Formula  Space group  System  Functional  Remark  Result
iron(III) niobate  #12  for T = 300 K  r2SCAN+U  -  wavenumber below which modes carry 50% of the heat in a polycrystal with 100 nm grains 96 1/cm; wavenumber below which modes carry 90% of the heat in a polycrystal with 100 nm grains 329 1/cm
K2Na(CO3)(HCO3)·2H2O  #62  -  r2SCAN+rVV10  -  u_rms(H) along a at 298 K 0.176 Å; rms vibrational amplitude of H in the b direction at 298 K 0.179 Å; 298 K rms displacement ⟨u_c²⟩^(1/2) of hydrogen atoms 0.197 Å; u_rms(C) along a at 298 K 0.119 Å; rms vibrational amplitude of C in the b direction at 298 K 0.132 Å; 298 K rms displacement ⟨u_c²⟩^(1/2) of carbon atoms 0.117 Å
AuAlTe2  #49  electrons in the conduction band  HSE06+SOC  -  Seebeck coefficient (1e+18 cm⁻³ doping, 600 K) -445 uV/K; Seebeck coefficient (1e+19 cm⁻³ doping, 600 K) -252 uV/K; Seebeck coefficient (1e+20 cm⁻³ doping, 600 K) -98 uV/K
SeS  C2  -  r2SCAN and r2SCAN+rVV10  -  static dielectric constant ε_0 6.8
BaZr2F10  #15  -  r2SCAN  -  electron polaron coupling constant α 13.3; hole polaron coupling constant (Froehlich alpha) 27.1; average longitudinal optical (LO) phonon energy 44 meV
BaCuTeF  #129  -  r2SCAN  -  bulk modulus of elasticity 50 GPa
AgZnGaSe3  #8  hole-type charge carriers  r2SCAN+SOC  The undoped crystal's own electrons and holes change the coefficient by 10 μV/K or more up to 10¹⁸ per cm³ at 600 K and up to 10¹⁹ at 900 K, and the second set's often at heavier doping and lower temperature too. Those values, of which some even have their sign reversed, hang on the gap, and on giving electrons and holes the same relaxation time. r2SCAN usually makes a gap too narrow. HSE06 gives these bands a gap of 1.14 eV  Seebeck coefficient (1e+18 cm⁻³ doping, 600 K) 586 uV/K; Seebeck coefficient (1e+19 cm⁻³ doping, 600 K) 442 uV/K; Seebeck coefficient (1e+20 cm⁻³ doping, 600 K) 245 uV/K; Seebeck coefficient (1e+21 cm⁻³ doping, 600 K) 68 uV/K
Cu2SiSe3  Cc  -  r2SCAN  -  elastic stiffness constant C44 28.0 GPa; elastic stiffness constant C55 25.9 GPa; elastic stiffness constant C66 34.9 GPa; elastic stiffness constant C15 10.7 GPa; elastic stiffness constant C25 -11.4 GPa; elastic stiffness constant C35 -0.9 GPa